Task: estimate the EAM (force field) result for orthorhombic TiW₃(010) surface in Cmmm (6.7 Å thick).
Answer: surface energy σ 2.23 J/m2

Q: What does PW91 give for hexagonal MoRu(11-20) surface in P-6m2 (9.7 Å thick)?
A: The DOS near EF (about ±0.2 eV) is 1.066 states/eV per atom.